Computed values

We ran r2SCAN ΔSCF on r2SCAN+rVV10 geometries on a surface Mo atom (bonded to 2 O and 10 Mo, and to Zn of the adsorbate; 1.1 Å below the adsorbate-free surface's top heavy atom) beside reacted ZnEt2 (split into C2H5Zn (on Mo) and C2H5 (on Mo)) on Mo(110), with half a layer of O in threefold hollows (2×1) (coverage 0.89 per nm²) (remark: its lab check passed, but had no case like this; other products may be lower) and found that its core-level Mo 3d5/2 binding energy (from the Fermi level, calibrated to one measured line) is 228.23 eV, its core-level Mo 3d5/2 binding-energy shift (relative to the substrate's own line) is 0.34 eV, its initial-state part of the Mo 3d5/2 shift (relative to the substrate's own line) is 0.40 eV and its final-state (screening) part of the Mo 3d5/2 shift (relative to the substrate's own line) is -0.06 eV.
When a Mo atom (bonded to 6 C) of intact adsorbed Mo(CO)6 on (-111)-oriented monoclinic HfO2 after surface hydroxylation (2.3 × 10¹⁴ terminal and 2.3 × 10¹⁴ bridging OH groups/cm²) (at a coverage of 0.76/nm²) is calculated with PBEsol ΔSCF on r2SCAN+rVV10 geometries (remark: its lab check passed, but had no case like this; its calibration, in a metal, may not carry over; a bond of the surface opens; less sure for a transition metal in a compound), the core-level Mo 3d5/2 binding energy (from the vacuum level of the adsorbate-free surface, calibrated to one measured line) is 233.13 eV.